According to r2SCAN+rVV10, ZrO2:N,H in the polar Pca21 orthorhombic phase, 1.56% N and 1.56% H anion-site substitution (stress-free conditions, Zr32O62NH computational cell, concerted polarization reversal of the whole cell via the tetragonal state) has a volume per cation site (at the transition state) of 33.94 Å³ and a theoretical band gap (at the transition state) of 4.19 eV.
At the r2SCAN+rVV10 level, Hf0.5Zr0.5O2:Gd (Pca2₁, 12.5% cation-site substitution, 3.12% of O sites vacant for charge balance) ((001) thin film, in-plane biaxial strain 0%, one Hf14Zr14Gd4O62 quasirandom supercell, homogeneous ferroelectric switching along the Pbcm path in which O²⁻ penetrates the cation planes) (remark: 4f levels left out) shows a volume per cation site (at the transition state) of 33.95 Å³ and a theoretical band gap (at the transition state) of 3.65 eV.
According to r2SCAN+rVV10, Al,Nb-codoped polar orthorhombic HfO2 (Pca2₁) with 6.25% Al and 6.25% Nb on the cation sites ((001) thin film, in-plane biaxial strain -2%, one Hf28Al2Nb2O64 quasirandom supercell, homogeneous ferroelectric switching along the polar/spacer layer-exchange path) has a volume per cation site (at the transition state) of 31.82 Å³ and a theoretical band gap (at the transition state) of 3.56 eV.
At the r2SCAN+rVV10 level, Ca,Ta-codoped polar orthorhombic HfO2 (Pca2₁) with 6.25% Ca and 12.5% Ta on the cation sites (zero stress, single Hf26Ta4Ca2O64 SQS cell, homogeneous polarization switching with polar and spacer layers interchanged) shows a volume per cation site (at the transition state) of 35.25 Å³ and a theoretical band gap (at the transition state) of 4.35 eV.
According to r2SCAN+rVV10, ZB ZnO containing 4.17% sodium and 4.17% aluminum (cation basis) (stress-free, Zn44Na2Al2O48 SQS supercell, one configuration) has a volume per cation site of 23.46 Å³.
According to r2SCAN+rVV10, HfO2:Y (Pca2₁, 6.25% cation-site substitution, 1.56% of O sites vacant for charge balance) ((001) film, 0% biaxial strain, Hf30Y2O63 SQS cell, homogeneous polarization switching via the tetragonal phase) (remark: the tetragonal structure is no minimum here, so the path may pass by others) has a volume per cation site (at the transition state) of 33.47 Å³ and a theoretical band gap (at the transition state) of 4.27 eV.
According to r2SCAN+rVV10, ZB AlN containing 12.5% indium and 12.5% lanthanum (cation basis) (stress-free, Al36In6La6N48 SQS supercell, one configuration) has a volume per cation site of 24.09 Å³.
According to r2SCAN+rVV10, polar orthorhombic (Pca21) ZrO2 with Sr on 6.25% of the cation sites and compensating vacancies on 3.12% of the O sites ((001) film at +2% biaxial strain, one quasi-random Zr30Sr2O62 cell, uniform polarization reversal with oxygen crossing the cation planes, through Pbcm) has a volume per cation site (at the transition state) of 34.46 Å³ and a theoretical band gap (at the transition state) of 3.64 eV.
According to r2SCAN+rVV10, wurtzite BeO with Zn on 41.7% of the cation sites (stress-free, one quasi-random Be28Zn20O48 cell, uniform polarization reversal through the layered hexagonal structure) has a volume per cation site (at the transition state) of 18.18 Å³, a c/a ratio (at the transition state) of 1.566 and a theoretical band gap (at the transition state) of 3.34 eV.
According to r2SCAN+rVV10, Sc-doped orthorhombic Pbcn HfO2 with 6.25% of cation sites doped and charge-compensating O vacancies on 1.56% of O sites (epitaxially strained to the (001) plane of the polar phase at -1% biaxial strain, in its own lowest-energy orientation, single Hf30Sc2O63 SQS) has a volume per cation site of 36.17 Å³ and a mean in-plane stress (positive if tensile) of 0.4 GPa.
According to r2SCAN+rVV10, w-Al0.75Sc0.25N with 6.25% Hf and 2.08% compensating vacancies on the cation sublattice ((0001) film biaxially strained by -3%, one Al32Sc12Hf3N48 SQS, P reversal in 48 f.u., lowest path found, path unconstrained) has a volume per cation site (at the transition state) of 22.75 Å³, a c/a ratio (at the transition state) of 1.641 and a theoretical band gap (at the transition state) of 2.85 eV.
At the r2SCAN+rVV10 level, tetragonal (P42/nmc) HfO2 with Eu on 18.8% of the cation sites and compensating vacancies on 4.69% of the O sites (stress-free, one quasi-random Hf26Eu6O61 cell) (remark: the tetragonal cell is distorted, and is tetragonal only on average; nearer to cubic than to tetragonal) shows a volume per cation site of 34.01 Å³.
According to r2SCAN+rVV10, ZrO2:In (Pca2₁, 6.25% cation-site substitution, 1.56% of O sites vacant for charge balance) (epitaxially strained to the (111) plane of the polar phase at 0% biaxial strain, in its own lowest-energy orientation, single Zr30In2O63 SQS) has a volume per cation site of 34.07 Å³ and a mean in-plane stress (positive if tensile) of 0.1 GPa.
At the r2SCAN+rVV10 level, Hf0.5Zr0.5O2:Lu (Pca2₁, 6.25% cation-site substitution, 1.56% of O sites vacant for charge balance) ((001) thin film, in-plane biaxial strain -2%, one Hf15Zr15Lu2O63 quasirandom supercell, homogeneous ferroelectric switching along the polar/spacer layer-exchange path) shows a volume per cation site (at the transition state) of 32.81 Å³ and a theoretical band gap (at the transition state) of 4.05 eV.
According to r2SCAN+rVV10, rock salt AlN with Be on 8.33% of the cation sites and Ge on 8.33% of the cation sites (stress-free, one quasi-random Al40Be4Ge4N48 cell) has a volume per cation site of 16.42 Å³.
At the r2SCAN+rVV10 level, antipolar o-HfO2 (Pbca) with 3.12% of cation sites occupied by La and 3.12% by P (stress-free, Hf30LaPO64 SQS supercell, one configuration) shows a volume per cation site of 33.43 Å³.